Computed values

RhCp(CO)2 adsorbed on Rh(111) precovered with 10.2 O per nm², periodic surface cell of 1.57 square nanometres
functional: rev-vdW-DF2
remark: this method missed its lab check on clean surfaces
adsorption energy (negative if bound): -2.29 eV

zinc selenide in F-43m, substitutional Al solute on the Zn site at a coherent (111) twin boundary, ortho-twin, in the +1 charge state
functional: r2SCAN
remark: not checked against measurements
segregation energy (on the site nearest the fault plane, negative if bound, from the side of the polar fault on which the guest's energy is lower): 0.006 eV
segregation energy (on the lowest site near the fault, negative if bound, from the side of the polar fault on which the guest's energy is lower): -0.009 eV

SiF3N(CH3)2_ads → SiF2N(CH3)2_ads + F_ads on silicon-terminated NbSi2(10-12)
functional: harmonic transition-state theory on rev-vdW-DF2
remark: this method missed its lab check on barriers; the saddle has no imaginary mode on a rigid slab; the surface itself rearranges; DFT didn't follow the whole path
log10 of the forward rate constant in s⁻¹ (200 °C): 5.4
log10 of the forward rate constant in s⁻¹ (300 °C): 6.5
log10 of the forward rate constant in s⁻¹ (400 °C): 7.2
log10 of the backward rate constant in s⁻¹ (300 °C, per site at unit coverages): 0.4
log10 of the reaction probability per collision from the gas (300 °C): -6.3

HZO in Pc, point defect La_Hf, polar orthorhombic phase, Hf and Zr in alternate (001) planes, charge +1, spin 1, about C1 symmetry, nucleus: Hf with 7 O at 2.01 to 2.24 Å, 2.2 Å from the atom with the most spin
functional: PBEsol on HSE06 geometries
remark: a lower, rearranged state exists; the defect's images may have set the spin's place
net spin on the atom (in its Voronoi cell): -0.011 electrons

gas-phase dissociative electron attachment e⁻ + SiF3(NHMe) → SiF3 + NHMe⁻
functional: PBE0-D3(BJ)//ωB97X-D3(BJ)
remark: not checked against measurements
thermochemical threshold energy at 0 K: 4.32 eV

the gas-phase reaction Cu(nacnac)(SMe2) → Cu(nacnac) + Me2S, nacnac: N,N'-dimethyl-2,4-pentanediiminato
functional: ωB97M(2)//PBE0-D3(BJ)
remark: this method missed its lab check
bond dissociation enthalpy at 298 K: 103.3 kJ/mol

bare W(110), ordered monolayer of the thiol C10H5F17S (R-SH → RS* + ½ H2, R = 1H,1H,2H,2H-perfluorodecyl), 2.83 molecules per nm², 1 per cell
functional: rev-vdW-DF2
remark: not checked against measurements
reaction energy per molecule (from the uncoated surface and the gas, negative if favourable): -3.07 eV
reaction energy per area (from the uncoated surface and the gas, negative if favourable): -8.7 eV/nm²
work function of the uncoated surface: 5.08 eV

IGZO in P2/m, Li_Zn-v_In pair, cation-ordered model, 6-fold O-coordinated In site, mean neighbour distance 2.19 Å, spin moment 1 μB at charge -1 and 2 μB at charge -2, higher-energy local minimum at charge -1
functional: r2SCAN
remark: may be a broken-symmetry spin state; one charge is never the lowest (negative U); from an extrapolated curve; such barriers missed their lab check, and real ones can be far lower
classical capture barrier from the configuration-coordinate curves (electron capture at charge -1): 0.96 eV
Marcus capture barrier (electron capture at charge -1): 1.07 eV
classical capture barrier from the configuration-coordinate curves (hole capture at charge -2): 0.00 eV
Marcus capture barrier (hole capture at charge -2): 0.00 eV